DFT results

Crystal; Space group; Case; Functional; Remark; min. optical phonon freq. at Γ (imag. as negative) [cm-1]
β-lithium aluminide; -; -; MACE-MPA-0 (machine-learned potential); -; 254.9
indium monosulfide; -; 2D form, uniaxial strain of +1.5% in the sheet plane, transverse to the shortest primitive vector, no Poisson relaxation; PET-OMAD-S (machine-learned potential); -; 37.06
V4MoN5; R-3m; -; GFN1-xTB (tight binding); doubtful: it relaxed to a cell whose proportions differ from the given one's by over 8%; 77.87
ordered Ge0.75Si0.25; P-4m2, No. 115; uniaxially strained by +1.5% along [100]; GFN1-xTB (tight binding); -; 71.03